HfO2/Si(001), added P atom (bonded to 1 O at 1.66 Å and 2 Si at 2.32 to 2.33 Å; 0.4 Å into the Si from the interface) at a Si dangling bond (backed by two Si and one O) with P in place of the Si (charge 0; 0.4 Å into the Si from the interface) in a stack; r²SCAN ΔSCF on HSE06 geometries (remark: atoms' shifts narrowly missed their lab check; one small model of the interface); core-level P 2p3/2 binding energy (from the valence band maximum of Si, calibrated to one measured line) 129.93 eV
gaseous Mo(CO)3, name: tricarbonylmolybdenum; r²SCAN-D4//ωB97X-D3(BJ); adiabatic electron affinity 1.35 eV